First-principles data

HSE06-D3(BJ)//r²SCAN+rVV10 run on amorphous HfO2 film surface with an areal OH density of 6.7/nm², reaction O-H* + MoO2Cl2 → O-MoO2Cl* + HCl at a full inhibitor layer of bis(dimethylamino)dimethylsilane (bound by SiMe2(NMe2)2 + H* → SiC4H12N* + C2H7N; 1.7 per nm²), less one molecule per cell,, 1.19 nm² of surface per supercell (remark: not checked against measurements; one patch of a glass that a learned potential made) finished: reaction energy from the separated reactants to the adsorbed products = -1.36 eV, energy of the separated products relative to the separated reactants = -0.80 eV
r²SCAN+rVV10 run on clean (100)-oriented TiN surface, inhibitor layer of phenylphosphonic acid (bound by PhPO3H2 → PC6H6O3* + ½ H2), 1.78 nm² slab cell, inhibitor loading 0.6 molecules/nm² (remark: its electronic state is in doubt) finished: covered area fraction (van der Waals spheres) = 0.26, diameter of the largest pinhole in the layer = 10.1 angstrom, mean height of the topmost atoms of the molecules above the surface = 4.5 angstrom
transition-state theory on r²SCAN+rVV10 run on (2×1)-O/W(110) with 1/2 ML of O at 3-fold sites, HfCl4 adsorbed on a full inhibitor layer of (dimethylamino)trimethylsilane (bound by SiMe3(NMe2) → SiC3H9* + C2H6N*; 1.2 per nm²), 1.70 nm² surface unit cell, gas-phase pressure of 10 Pa (remark: not checked against measurements; with estimated vibrations) finished: log10 of the equilibrium fractional coverage of the molecular (non-dissociated) precursor state at 250 °C, ignoring its reactions = 0.0
transition-state theory on r²SCAN+rVV10 run on amorphous SiO2 film surface with an areal OH density of 4.1/nm², reaction Ru(tmm)(CO)3 → Ru(tmm)(CO)2* + CO (Ru(tmm)(CO)3 = tricarbonyl(trimethylenemethane)ruthenium) at a full inhibitor layer of phenylphosphonic acid (bound by PhPO3H2 + OH* → PC6H6O3* + H2O; 3.4 per nm²), less one molecule per cell,, 1.45 nm² surface unit cell, gas-phase pressure of 10 Pa (remark: not checked against measurements; a higher saddle may lie on the way; an upper limit; from a constrained structure, not a true saddle; one patch of a glass that a learned potential made; the constraint may raise the top; the slab has a lower form; with estimated vibrations) finished: log10 of the first-order pre-exponential factor for reaction of the adsorbed species in s⁻¹ at 250 °C = 11.9, log10 of the rate constant from the adsorbed state in s⁻¹ at 250 °C = -18.8